At the r2SCAN meta-GGA level, tetragonal Ti-Co-Pt-Ga compound TiCoPtGa (space group I-4m2) (at a pressure of 2 GPa) shows a volume per atom of 13 Å³/atom.